Simulation summary

monoclinic Si₆C₃SnGe₂ [Cm]
functional: GGA-PBE
mean separation ⟨d⟩ between tin and its 3 closest neighbors: 2.316 Å
mean separation ⟨d⟩ between germanium and its 3 closest neighbors: 2.124 Å

SnPbGe2Se4 [Pm]
functional: rVV10
mean separation ⟨d⟩ between tin and its 3 closest neighbors: 2.827 Å
mean separation ⟨d⟩ between lead and its 3 closest neighbors: 2.943 Å

RbSnCl3 [P21/m]
functional: GGA-PBEsol
mean separation ⟨d⟩ between tin and its 3 closest neighbors: 2.527 Å